DFT results

A neutral As interstitial in In7P2As2Sb3 (I-4m2) (28-atom cell, from the pure elements) was studied in DFT-r2SCAN, where its formation energy equals 2.34 eV.
A substitutional Fe impurity at the Ir site in cubic Ir₃Sn₇ (Im3̄m) (1-in-12 replacement) was studied in DFT-r2SCAN, where its lattice constant a equals 9.408 Å, its mean distance from the doped site to its 9 nearest neighbours equals 2.724 Å and its change in volume per atom equals -0.704 %.
Within DD-r2SCANH, a substitutional Al impurity at the vanadium site in palmierite-type Sr₃V₂O₈ (25% Al doping) is found to have a net spin moment of the cell of 2 μB.
Within DFT-HSE06, orthorhombic Ca₂SnS₄(100) (Pbam) (10.6 Å thin film) is found to have an ionization energy of 6.02 eV.